DFT results

C₂H₂(ads) → 2 CH(ads) on Ir(111) with 15.5 preadsorbed Zn atoms per nm², periodic surface cell of 1.03 square nanometres | RPBE//rev-vdW-DF2 (remark: the saddle has no imaginary mode on a rigid slab) | ETS − EIS, with the adsorbed reactant as initial state: 2.30 eV | Ea of the reverse step, with the products adsorbed apart as the reference: 0.42 eV | apparent activation barrier, referenced to the gas-phase reactant: 2.23 eV
monoclinic HfO₂, aluminum substitutional on hafnium, direction-averaged, defect charge -1, carrier-phonon scattering not included | HSE06 (partly with r2SCAN force constants) + T-matrix and Boltzmann transport (remark: the same calculation in r2SCAN missed its lab check on dopants that give free carriers; the defect's scattering is probably a little low; the host's anharmonic force constants fit less well than usual) | defect concentration giving ΔκL/κL,0 = −10% at 300 K: 6e+19 per cm³ | defect concentration giving ΔκL/κL,0 = −50% at 300 K: 9.1e+20 per cm³
the product complex of the gas-phase ligand exchange AlF3 + AlCl3 → AlClF2 + AlCl2F, singlet | PBE0-D3(BJ)//ωB97X-D3(BJ) (remark: not checked against measurements) | relative enthalpy at 298 K (vs. separated reactants): -189.6 kJ/mol
gas-phase ion-pair formation e⁻ + MoO2Cl(OiPr) → MoOCl(OiPr)⁺ + O⁻ + e⁻ | r2SCAN-D4//ωB97X-D3(BJ) (remark: not checked against measurements) | 0 K thermochemical limit for the reaction: 12.88 eV
beta-Si₃N₄, sulfur substitutional on nitrogen, charge -2, spin 1/2, on the N site with 3 Si at a mean 1.74 Å, about C1 symmetry, nucleus: Si with 3 N at 1.79 to 1.80 Å and 1 S at 2.21 Å, with the most spin | HSE06 hybrid DFT (remark: this charge is never the stable one; the isotropic part lacks core polarization) | ²⁹Si isotropic hyperfine coupling constant: -444 MHz | anisotropic ²⁹Si hyperfine constant b (A∥ = a + 2b): -33.7 MHz
an isolated pair of neutral N and V atoms, lowest electronic state found | scalar-relativistic r2SCAN | energy of the highest occupied orbital at an internuclear distance of 0.1 Å: -4.64 eV | energy of the highest occupied orbital at an internuclear distance of 0.125 Å: -4.79 eV | energy of the highest occupied orbital at an internuclear distance of 0.15 Å: -4.93 eV | energy of the highest occupied orbital at an internuclear distance of 0.2 Å: -5.10 eV | energy of the highest occupied orbital at an internuclear distance of 0.25 Å: -5.20 eV | energy of the highest occupied orbital at an internuclear distance of 0.3 Å: -3.99 eV
an isolated pair of neutral Nb and I atoms, lowest electronic state found, classical scattering by the repulsive part of the potential, by centre-of-mass energy | scalar-relativistic r2SCAN (remark: not checked against measurements) | cross section for momentum transfer at an energy of 100 eV: 5.73 Å² | cross section for momentum transfer at an energy of 300 eV: 3.56 Å² | cross section for momentum transfer at an energy of 1000 eV: 1.92 Å² | cross section for momentum transfer at an energy of 3000 eV: 1.03 Å²
a-InGaZnO (In:Ga:Zn = 2:3:1) with one O atom replaced by N, O site originally coordinated by two Ga (1.88, 2.02 Å), one Zn (2.12 Å) and one In (2.22 Å) | HISS (remark: a learned potential made the glass; not checked against measurements, and a related check on crystals missed; a single hole may be bound too weakly; one site in one model) | defect correlation energy U_eff: 0.57 eV
the aqueous oxidation of the Si-Si bond of Si(SiH3)2(OH)-SiH3 (a cluster model of silicon) by H2O2, no further explicit waters, etchant at 1 mol/L, one-step oxidation | LC-ωPBE-D3(BJ)/SMD//B3LYP-D4 (remark: this method missed its lab check; a closed shell was kept, though an open one is lower) | effective activation Gibbs energy at 25 °C (maximum rise above the lowest preceding minimum, reactants included): 180.7 kJ/mol | log10 of the per-bond transition state theory rate in s⁻¹ at 25 °C in 1 M etchant: -18.9
amorphous Ta₂O₅ surface with an OH density of 4.7 nm⁻², reaction C4H9S* + H2O → BuSH + OH* at a full inhibitor layer of butanethiol (bound by BuSH + OH* → C4H9S* + H2O; 3.1 per nm²), 1.27 nm² periodic slab model | r2SCAN+rVV10 (remark: one patch of a glass that a learned potential made; the slab has a lower form) | dTS(H–S) of the bond formed in the reaction: 1.55 Å | dTS(O–Ta) of the bond formed in the reaction: 2.07 Å | O–H separation at the saddle point for the bond that breaks: 1.31 Å | S–Ta separation at the saddle point for the bond that breaks: 2.64 Å | lower bound for the imaginary normal-mode frequency of the first-order saddle point: 968 cm⁻¹ | ZPE(TS) − ZPE(separated reactants): -0.05 eV
(Mg, Hf)-codoped w-AlN with Mg on 8.33% and Hf on 8.33% of cation sites, (0001) film, biaxial strain ε = +3%, one quasi-random cation arrangement in an Al₄₀Mg₄Hf₄N₄₈ cell | r2SCAN+rVV10 | effective coordination number of Al: 3.9 | average bond length lav of Al: 1.921 Å | effective coordination number of Mg: 4.0 | average bond length lav of Mg: 2.089 Å | effective coordination number of Hf: 4.1 | average bond length lav of Hf: 2.066 Å
2H-WS₂ in P6₃/mmc, germanium substitutional on tungsten | r2SCAN+rVV10 with HSE06 band edges | no-phonon line energy for hole trapping by the defect in charge state -2: 0.92 eV | E_rel (h⁺ capture at q = -2): 0.04 eV | emission bandwidth at 300 K for hole capture by a center of charge -2: 0.10 eV
the reaction BC* → B* + C* on Al-terminated Al3Ta(110) | harmonic transition-state theory on RPBE//rev-vdW-DF2 | log10 k_fwd (s⁻¹) at 200 °C: -10.5 | log10 k_fwd (s⁻¹) at 300 °C: -6.5 | log10 k_fwd (s⁻¹) at 400 °C: -3.6 | log10 of the reverse reaction rate per site in s⁻¹ at unit coverages and 300 °C: 8.8
reaction CH* → C* + H* on Si-terminated ZrSi2(021) (axes c < a < b) | harmonic transition-state theory on optB88-vdW//rev-vdW-DF2 (remark: the same calculation in rev-vdW-DF2 missed its lab check on barriers) | log10 k_fwd (s⁻¹) at 200 °C: -2.8 | log10 k_fwd (s⁻¹) at 300 °C: 0.0 | log10 k_fwd (s⁻¹) at 400 °C: 2.0 | log10 of the reverse reaction rate per site in s⁻¹ at unit coverages and 300 °C: -0.1
diamond cubic Si in Fd-3m, Fe on Si's site, charge 0, spin 2, about Cs symmetry, nucleus: Si with 3 Si at 2.34 to 2.35 Å and 1 Fe at 2.39 Å, 2.39 Å from the atom with the most spin | PBEsol on HSE06 geometries (remark: not a gapped ground state in this method) | integrated spin magnetization in the atom's Voronoi volume: 0.137 electrons
[MoO₃(C₂H₅O₂)]⁻ in aqueous solution, tetrahedral, singlet, ligand bound by 1 alcohol O, protonated at alcohol O; ligand, in any protonation state: ethylene glycol | B3LYP-D4/C-PCM with no outer waters | O–H bond length of the H with the most positive partial charge: 0.977 Å | zero-point energy (ZPE): 220.1 kJ/mol | coordination number of Mo: 4